Task: estimate the RPBE result for Ru at the Σ13 symmetric tilt grain boundary of bcc Mo with boundary plane (510) and tilt axis [001] (one segregated atom for every 0.76 nm² of boundary) (remark: only its sign in r2SCAN was checked against measurements).
Answer: change in ideal work of separation per segregant atom, Rice-Wang thermodynamic model, segregant at its most favourable site on either fracture surface (negative if embrittling) -0.34 eV

Task: estimate the rev-vdW-DF2//r2SCAN+rVV10 result for the reaction N-H* + RuCpEt(CO)2 → N-RuEt(CO)2* + CpH (RuCpEt(CO)2 = dicarbonyl(cyclopentadienyl)(ethyl)ruthenium) at a full inhibitor layer of acetylacetone (enol) (bound by Hacac + NH2* → C5H7O2* + NH3; 3.4 per nm²) on a-Si3N4 with 4.3 NH2/nm² and 4.3 NH/nm² (supercell area of 1.16 nm²) (remark: not checked against measurements; from a constrained structure, not a true saddle; its edge-sharing tetrahedra may be unusually reactive; one patch of a glass that a learned potential made; the slab has a lower form).
Answer: E_TS relative to the separated reactants 5.12 eV, transition-state energy relative to the adsorbed state 5.71 eV and ΔE‡ shift of the TS level by the inhibitor (inhibited − uninhibited, best site on each) 4.24 eV

Q: What does CCSD(T)//PBE0-D3(BJ) give for the gas-phase reaction CoCp(CO)2 + H2O → Co(OH)(CO)2 + CpH (remark: not checked against measurements; the saddle lies below the separated products; a large T1 diagnostic; the products need a change of spin; the barrier from the reactants' complex may be much higher)?
A: The one-step activation enthalpy at 298 K relative to the separated reactants is 179.3 kJ/mol.

Q: What does transition-state theory on rev-vdW-DF2//r2SCAN+rVV10 (no better than guessing on published processes) give for the initial uptake of (benzene)(1,3-cyclohexadiene)ruthenium with no inhibitor on bare Ru(0001) versus amorphous SiO2 with 4.1 OH per nm² (precursor at 10 Pa) (remark: this method missed its lab check on sticking probabilities; first steps on ideal surfaces, not a film's selectivity; one patch of a glass that a learned potential made; the limits are for a further step that takes 1 s or no time; the slab has a lower form; this approach missed its lab check on selectivity; uptake on Ru(0001) may be too high; uptake on SiO2 may be too low)?
A: The lower limit of log10 r_uptake(Ru(0001)) − log10 r_uptake(SiO2) at 150 °C is 2.7, the lower limit of log10 r_uptake(Ru(0001)) − log10 r_uptake(SiO2) at 250 °C is 3.2, the lower limit of log10 r_uptake(Ru(0001)) − log10 r_uptake(SiO2) at 350 °C is 3.6, the upper limit of log10(R_Ru(0001)/R_SiO2) for uptake at 150 °C is 6.0, the upper limit of log10(R_Ru(0001)/R_SiO2) for uptake at 250 °C is 8.6 and the upper limit of log10(R_Ru(0001)/R_SiO2) for uptake at 350 °C is 10.3.

Q: What does CCSD(T)//PBE0-D3(BJ) give for the gas-phase reaction BCl3 → BCl2 + Cl (remark: not checked against measurements)?
A: The bond dissociation enthalpy (BDE) at 298 K is 488.1 kJ/mol.

Q: What does rev-vdW-DF2 give for the decomposition of adsorbed MoOI3 to adsorbed MoOI2 and adsorbed I on the silicon-terminated (10-11) face of hexagonal MoSi2?
A: The breaking Mo-I bond distance at the TS is 3.29 angstrom, the rigid-slab imaginary frequency at the first-order saddle point, given as a positive number is 33 cm⁻¹, the net atomic Bader charges summed over the adsorbate in the transition state is -1.57 e and the ZPE correction to E_a,fwd is -0.01 eV.

Q: What does r2SCAN-D4/SMD//B3LYP-D4 give for the aqueous cleavage of the Si-O bond of Si(OH)3-OPO(OH)2 (a cluster model of phosphosilicate glass) by HF with H3O⁺ (3 more waters included explicitly, 1 mol dm⁻³ etchant with its components already associated, proceeds associatively) (remark: this method missed its lab check)?
A: The Gibbs free energy barrier at 25 °C (largest rise from the reactants or any preceding minimum) is 29.8 kJ/mol and the log10 of the pseudo-first-order Eyring rate constant per bond in s⁻¹ at 25 °C and 1 mol/L preassociated etchant is 7.6.

Task: estimate the ωB97M-V/SMD//B3LYP-D4 result for the transition state in the aqueous cleavage of the Sn-O bond of Sn(OH)3-OSn(OH)3 (a cluster model of SnO2) by water (3 further explicit waters, in pure water, hydrolysis; at this point: Sn-O breaks).
Answer: Wiberg bond index of the Sn–O bond to the leaving group 0.03, central Sn atomic charge (IAO) 1.98 e and IAO charge on the leaving O -0.92 e

Q: What does PBEsol ΔSCF on r2SCAN geometries give for a complex of a hydrogen interstitial and carbon incorporated on the oxygen sublattice (H_i–C_O) in monoclinic HfO2 [No. 14] (charge +1, on the O site with 3 Hf at 2.04 to 2.14 Å, atom: Hf with 6 O at 2.07 to 2.21 Å and 1 C at 2.18 Å, 2.2 Å from the defect) (remark: such values missed their lab check, which had only other elements; the frozen core may make Hf's shifts 10 to 20% too large)?
A: The E_B(Hf 4f) − E_B(Hf 4f, perfect crystal) is -0.35 eV.

Q: What does harmonic transition-state theory on r2SCAN+rVV10//rev-vdW-DF2 give for the H-transfer step from adsorbed NH2N to the Rh(211) surface, NH2N* → NHN* + H* (remark: the same calculation in rev-vdW-DF2 missed its lab check on barriers; the slab's lower magnetic state isn't used)?
A: The log10(k_1/s⁻¹), forward step, T = 200 °C is 8.2, the log10(k_1/s⁻¹), forward step, T = 300 °C is 8.9, the log10(k_1/s⁻¹), forward step, T = 400 °C is 9.5 and the common logarithm of the rate constant of the back reaction in s⁻¹ per site, at 300 °C and unit coverages is 2.2.

Q: What does r2SCAN with semicore states give for an In atom (bonded to 6 O at 2.09 to 2.31 Å) in amorphous In2O3 (quenched structure 3, no defects) (remark: such values missed their lab check, which had only other elements; a learned potential made the glass)?
A: The quadrupole coupling constant C_Q of ¹¹⁵In is 155 MHz.

Task: estimate the r2SCAN result for slip by 1/2[1-10] on (111) in ZnSe [F-43m] (in the shuffle set, under 2% tensile biaxial strain in the plane).
Answer: length of the slip vector, b 4.087 angstrom

Task: estimate the HSE06-D3(BJ)//r2SCAN+rVV10 result for the reaction NH3(g) → NH2* + H* (dissociative adsorption) at two neighbouring atoms of a step's edge (bare Si and bare Si) on otherwise hydrogen-terminated Si(001) 2x1 surface with non-rebonded SB-type steps (surface supercell of 4.73 nm²) (remark: not checked against measurements).
Answer: precursor-state adsorption energy before reaction (negative = bound) -1.53 eV and reaction energy relative to the separated reactants -2.44 eV

Task: estimate the rev-vdW-DF2 on r2SCAN+rVV10 geometries result for the reaction Si-N + NH3 → Si-NH2 + H-N of one molecule with one Si-N bond in silicon-rich a-SiN:H ([H] = 13 at.%, cell composition Si52N56H16) (Si bonded to 3 N and 1 Si is attacked and N bonded to 3 Si leaves, its back bonds at 103° and 113° to the one 1.78 Å bond chosen for a low TS) (remark: not checked against measurements; the glass is a bond-switching model).
Answer: insertion energy of the intact molecule from the gas phase to a site beside the bond in the empty glass -0.87 eV

Task: estimate the transition-state theory on r2SCAN+rVV10 result for the reaction [C2H3O2]* + Ru(EtCp)2 → EtCp* + [C2H3O2]Ru(EtCp) (Ru(EtCp)2 = bis(ethylcyclopentadienyl)ruthenium) at a full inhibitor layer of acetic acid (bound by AcOH + OH* → C2H3O2* + H2O; 3.4 per nm²), less one molecule per cell, on native oxide of tungsten, modeled as amorphous WO3 with 4.1 OH per nm² (surface cell area 1.46 nm², p = 10 Pa) (remark: not checked against measurements; a higher saddle may lie on the way; an inhibitor lifts off the surface, over an unknown barrier; from a constrained structure, not a true saddle; its electronic state is in doubt; may be too low, as electrons probably enter the slab's coarsely sampled conduction band; one patch of a glass that a learned potential made; with estimated vibrations).
Answer: log10 A (s⁻¹), reaction from the adsorbed state, 250 °C 13.2 and log10(k/s⁻¹) from the adsorbed state at 250 °C -9.8

Task: estimate the scalar-relativistic r2SCAN result for the Zn–Pd pair (neutral atoms, isolated) (energetically most favorable electronic state identified).
Answer: HOMO level at 1.3 Å separation -3.94 eV, HOMO level at 1.4 Å separation -4.21 eV, HOMO level at 1.5 Å separation -4.54 eV, HOMO level at 1.6 Å separation -4.77 eV, HOMO level at 1.8 Å separation -4.93 eV and HOMO level at 2 Å separation -4.87 eV

Task: estimate the rev-vdW-DF2 result for Mg_Rh in RhSi(011) (structure type MnP, Si termination, depth 3.3 Å) (axes chosen so that b < a < c) (remark: this method missed its lab check on pure metals).
Answer: energy to replace one rhodium atom with magnesium using the elemental solids as reservoirs 1.65 eV

Q: What does ωB97M-V//ωB97X-D3(BJ) give for the electron-attachment-induced fragmentation of vapor-phase SiHBr into SiBr⁻ and neutral H (remark: not checked against measurements)?
A: The 0 K thermochemical threshold energy is 1.88 eV.

Q: What does r2SCAN ΔSCF give for molybdenum incorporated on the gallium sublattice (Mo_Ga) in wurtzite GaN [No. 186] (charge +3, atom: N with 1 Mo at 1.87 Å and 3 Ga at 2.08 Å, 1.9 Å from the defect) (remark: such values missed their lab check)?
A: The N 1s initial-state CLS vs. defect-free bulk is 2.38 eV.

Q: What does transition-state theory on HSE06-D3(BJ)//r2SCAN+rVV10 give for (cyclopentadienyl)tris(dimethylamido)hafnium adsorbed on a full inhibitor layer of 1,2,4-triazole (bound by triazole + OH* → C2H2N3* + H2O; 3.4 per nm²), less one molecule per cell, on amorphous SiO2 with 4.1 OH/nm² (supercell area of 1.45 nm²) (remark: not checked against measurements; one patch of a glass that a learned potential made; the slab has a lower form; with estimated vibrations)?
A: The molecular desorption activation energy from the local Arrhenius slope at 250 °C is 0.87 eV, the common logarithm of k_des in s⁻¹ for the molecularly adsorbed species leaving intact at 150 °C is 8.7, the common logarithm of k_des in s⁻¹ for the molecularly adsorbed species leaving intact at 250 °C is 10.7 and the common logarithm of k_des in s⁻¹ for the molecularly adsorbed species leaving intact at 350 °C is 12.1.

Q: What does LDA + Landauer transport give for Mo at the Σ9 (221)[1-10] symmetric tilt grain boundary in fcc Cu (substituting for Cu, 1.3 solute atoms per nm²) (remark: the same calculation in r2SCAN missed its lab check on pure metals' clean boundaries; what a magnetic solute adds depends strongly on the functional; the functionals differ on the solute's moment; may not be converged; its magnetic state is unsure)?
A: The spin-up RA product is 1.11 fΩ m² and the spin-resolved specific resistance (spin down) is 1.11 fΩ m².

Task: estimate the ωB97M-V/SMD//B3LYP-D4 result for the aqueous cleavage of the B-O bond of [B(OH)F2-OSiH3]⁻ (a cluster model of borosilicate glass) by acid hydrolysis with H3O⁺ (3 additional explicit water molecules, 1 M etchant, dissociative pathway) (remark: this method missed its lab check; rough, as its top isn't a saddle).
Answer: Gibbs free energy barrier at 25 °C (largest rise from the reactants or any preceding minimum) 54.5 kJ/mol, decadic logarithm of the Eyring–Polanyi rate per bond in s⁻¹ at 25 °C with etchant at 1 mol dm⁻³ 3.2 and per-bond log_10(k_TST/L mol⁻¹ s⁻¹) at 25 °C in the dilute limit 3.2

Task: estimate the ωB97M-V//ωB97X-D3(BJ) result for the electron-attachment-induced fragmentation of vapor-phase SbF3 into SbF2⁻ and neutral F (remark: not checked against measurements).
Answer: 0 K thermochemical threshold energy 3.52 eV

Q: What does r2SCAN+rVV10 give for zinc blende ZnO with Mg on 58.3% of the cation sites (stress-free, one quasi-random Mg28Zn20O48 cell) (remark: not checked against measurements)?
A: The total energy relative to the wurtzite structure is 40.7 meV per formula unit.